First-principles data

According to r2SCAN meta-GGA, Cu10ScY (Pmmm) has a free-carrier plasma energy without interband screening of 5.62 eV, a minimum unscreened ħω_p over polarizations of 4.38 eV, an energy of the lowest-lying plasmon of 10.62 eV, a −ε_1/ε_2 at 633 nm of 0.63, an absorptance averaged over the solar spectrum in the opaque limit of 29 % and a daylight transmission at 10 nm thickness of 36 %. At the r2SCAN meta-GGA level, N2Ra2Zn (I4/mmm) shows a theoretical smallest direct band-gap energy E_g,dir of 0.68 eV and a theoretical E_gap with SO coupling of 0.57 eV. According to r2SCAN meta-GGA, Mg3Pt2Sc3 (P-62m) has a real relative permittivity (n² − k²) at 633 nm of -10 and an Im(ε) at 633 nm of 16. According to r²SCAN+rVV10, C8H22Br2Si3 (C2/c) has an energy above hull (E_hull) of 124 meV per atom, a cohesive energy per atom of 3.92 eV/atom and a D_calc of 1.61 g/cm³. According to r2SCAN meta-GGA, Ca2Pd6Sn (P-3m1) has a palladium 4d occupation number per atom of 9.5, a band center ε_4d − E_F of occupied Pd states of -2.62 eV, a tin 5s occupation number per atom of 1.4, a band center ε_5s − E_F of occupied Sn states of -8.09 eV, a tin 5p occupation number per atom of 2.7 and a band center ε_5p − E_F of occupied Sn states of -3.71 eV. At the HSE06 hybrid DFT level, C12H12BIN8Pb (P-1) shows a theoretical smallest direct band-gap energy E_g,dir of 4.57 eV, a theoretical E_gap with SO coupling of 3.97 eV and a theoretical smallest direct gap including spin–orbit coupling (SOC) of 4.00 eV. According to r2SCAN meta-GGA, ScY3 (Imm2) has a magnetization of 0.25 T and an electron spin polarisation at ε_F of 0.0 %. At the r2SCAN meta-GGA level, Ag3Au12Sb (P4/mmm) shows a CIE L* of 85, an a* of 7, a CIELAB b* of 11 and a CIELAB chroma C* of 13. At the r²SCAN+rVV10 level, As3Cd3Ce (Cmcm) shows a cerium 5d occupation number per atom of 2.0, a cerium 4f occupation number per atom of 1.3, a centre of gravity of the occupied Ce 4f states with respect to the top of the valence band of -0.19 eV, a cadmium 4d occupation number per atom of 10, a centre of gravity of the occupied Cd 4d states with respect to the top of the valence band of -8.98 eV and an arsenic 4s occupation number per atom of 1.7. At the r2SCAN meta-GGA level, AgCa4CuN2 (Amm2) shows a minimum Ca–N interatomic distance of 2.38 Å and a minimum Cu–Ag interatomic distance of 2.69 Å. According to r²SCAN+rVV10, AgBr8CsIn2 (P-3) has an average net Bader charge per Cs atom of 0.87 e, an average net Bader charge per Ag atom of 0.55 e, an average net Bader charge per In atom of 1.44 e and an average net Bader charge per Br atom of -0.54 e. According to r²SCAN+rVV10, C10H8ClNO (P-1) has a density of states effective mass for electrons of 9.1 m_e, an effective density of states at the conduction band edge at 300 K of 6.8e+20 cm⁻³, an energy of the next conduction band above the lowest one of 0.00 eV, a hole effective mass m_p* of 8.4 m_e, a m_h* (DOS) of 10 m_e and an effective DOS N_v (T = 300 K) of 8.4e+20 cm⁻³.